When the step RhF6* + Al* → RhF5* + AlF* on Rh(111) with a preadsorbed Al coverage of 11.9 nm⁻² (supercell area of 1.01 nm²) is calculated with optB88-vdW//rev-vdW-DF2 (remark: the same calculation in rev-vdW-DF2 missed its lab check on clean surfaces' barriers; it may split as it lands; the surface itself rearranges; the layer rearranges into a higher form than its reference, and a lower one may exist; the search may have missed a lower arrangement of the layer; the saddle is mainly another motion than the bond's breaking; further bonds break past the saddle), the E_act vs. separately adsorbed reactants is 0.33 eV.
We ran rev-vdW-DF2 on the reaction Ru(acac)3* + O* → Ru(CH3C(O)CHC(CH2)O)(acac)2* + OH* on Ru(10-15) precovered with 5.9 O per nm² (1.69 nm² cell, acac: acetylacetonate) (remark: this method missed its lab check on clean surfaces' barriers; the layer rearranges into a higher form than its reference, and a lower one may exist; the search may have missed a lower arrangement of the layer) and found that its E_act vs. separately adsorbed reactants is 1.06 eV.